Computed values

InP in F-43m, As on P's site at the P core of the 30° Shockley partial, Burgers vector 1/6⟨112⟩, line along ⟨110⟩, glide plane (111), core structure: glide set, with its core atoms paired along the line, one defect per 16.7 Å of line by r2SCAN → shortest interatomic distance to As at the core in charge state 0 2.65 Å, q_Löwdin(As) at the dislocation core, defect charge q = 0 -0.28 e, distance from the dislocation core center to the most stable site, q = 0 3.7 Å, excess Voronoi volume of its most stable site in the clean dislocation core, for charge state 0 5.9 %
Si in #227, interstitial arsenic atom at a 90° Shockley partial dislocation, Burgers vector 1/6⟨112⟩, line along ⟨110⟩, glide plane (111), core structure: glide set, with the single-period reconstruction, one defect per 15.4 Å of line by r2SCAN → nearest-neighbour distance of As in the bulk, charge state 0 2.26 Å, Löwdin atomic charge on As in the bulk (q = 0) -0.04 e, Hirshfeld magnetic moment of As in the bulk in charge state 0 0.35 μB, relaxation volume in the bulk, charge state 0 19.9 Å3